Simulation summary

Compound  Space group  Method  Remark  Mixing enthalpy with respect to Cm MoCrAs4 and Cm MoCrP4 [meV/atom]
MoCrAsP3  Cm  rMS-RPBEl  doubtful: it includes the strain energy of another functional's geometry  37.96